First-principles data

monoclinic BaCaH2O2At2 (Cm, monoclinic) / DFT (PBEsol) / volume: 24.6 Å³ per atom
trigonal SnSi2 (P3m1, trigonal), +3.6% biaxial strain in (0001), no Poisson relaxation / SevenNet-0 (machine-learned potential) / energy relative to the unstrained cell: 23.92 meV/atom / mean in-plane stress, positive in tension: 3.930 GPa
orthorhombic TaMo5 (Cmmm, orthorhombic) / DFT-LDA / volume: 15.4 Å³ per atom
tetragonal TiIrRhAl (I-4m2, tetragonal) / r2SCAN meta-GGA (remark: without LO-TO splitting) / top optical phonon: 337 cm⁻¹
tetragonal ordered MgS0.8Te0.2 (I-4m2, tetragonal) / r2SCAN+D3(BJ) / lowest optical phonon at the zone centre (negative if imaginary): 53.00 cm⁻¹ / mean electronic relative permittivity: 4.091 / long-wavelength refractive index (mean over directions): 2.023 / birefringence (extraordinary less ordinary index): -0.004
ZrIr2As2 (I4/mmm) / MACE-MPA-0 (machine-learned potential) (remark: doubtful: it relaxed to a cell whose proportions differ from the given one's by over 8%) / lowest optical phonon at the zone centre (negative if imaginary): 42.01 cm⁻¹
orthorhombic HfPdNiCu (Pmmm, orthorhombic) / HSE06 hybrid DFT / calculated band gap: 0.00 eV
CaTiO3 (Imma), on the lattice of CaSnO3 / DFT (PBEsol) / calculated band gap: 1.96 eV [measured: unstrained CaTiO3 (Pnma): band gap = 3.4 eV]
monoclinic Hf3N4 (C2/m, monoclinic) / r2SCAN meta-GGA / lowest optical phonon at the zone centre (negative if imaginary): 87.22 cm⁻¹ / mean lattice thermal conductivity at 300 K: 13.89 W/(m K) / mean lattice thermal conductivity at 300 K with a single isotope of each element: 13.98 W/(m K)
YPdSn (P-62m) / DFT (PBEsol) / lowest optical phonon at the zone centre (negative if imaginary): 95.46 cm⁻¹
Ta3NbCN3 (Pm) / DFT (PBEsol) / lowest optical phonon at the zone centre (negative if imaginary): 150.2 cm⁻¹ / electron-phonon coupling constant λ: 0.271 / electrons' mean free path at 300 K: 7.145 nm
hcp Al (P63/mmc), +1.6% uniaxial strain along [0001] / SevenNet-0 (machine-learned potential) (remark: without LO-TO splitting) / top optical phonon: 220 cm⁻¹
tetragonal Ag4TiTe4 (I-42m, tetragonal) / PET-OMat-S (machine-learned potential) / energy of formation: -0.29 eV per atom
VBiO5 (C2/c), +1.5% biaxial strain in the (001) plane / r2SCAN meta-GGA (remark: doubtful) / static permittivity: 13.0
orthorhombic Ba4P2S (Cmce, orthorhombic) / HSE06 hybrid DFT / calculated band gap: 1.25 eV
orthorhombic Sc3As2S (Immm, orthorhombic), P = 20 GPa / DFT (PBEsol) (remark: without LO-TO splitting) / top optical phonon: 389 cm⁻¹
TiIrHgAl (F-43m) / DFT (PBEsol) / volume: 15.8 Å³ per atom
LiFeHf2O6 (R3), on the lattice of LiFeTi2O6 / DFT (PBEsol) / largest spin moment on one atom: 3.824 μB
zinc blende MgSe / HSE12 / calculated smallest direct gap: 3.954 eV [measured: band gap = 4.05 eV (zinc blende, 300 K)]
monoclinic MgLa2TiO6 (C2/m, monoclinic) / DFT (PBEsol) / lowest optical phonon at the zone centre (negative if imaginary): 81.71 cm⁻¹ / mean electronic relative permittivity: 5.313 / long-wavelength refractive index (mean over directions): 2.305
tetragonal Pb4C3Ge (I-42m, tetragonal) / TPSS / calculated band gap: 0.00 eV
La2Zr2O5Te2 (I4/mmm), at 3 GPa / r2SCAN+rVV10 / volume: 19.7 Å³ per atom
VCo3Te4 (P-43m) / PET-OMat-S (machine-learned potential) / longitudinal speed of sound in a polycrystal: 2.532 km/s / transverse speed of sound in a polycrystal: 1.097 km/s / elastic Debye temperature: 129.7 K
face-centered cubic Ir, uniaxial [111] strain of -2.25% / DFT (PBEsol) / resistivity from phonons at 300 K (in the basal plane): 4.123 μΩ cm / resistivity from phonons at 300 K (along c): 4.221 μΩ cm / electron-phonon coupling constant λ: 0.392 / electrons' mean free path at 300 K: 9.442 nm [measured: unstrained Ir (Fm-3m): electron–phonon coupling constant = 0.34 (by McMillan's formula); unstrained Ir (ccp, Fm-3m): resistivity = 4.71 μΩ cm (273 K); unstrained Ir (fcc, Fm-3m): resistivity = 5.3 μΩ cm (273 K)]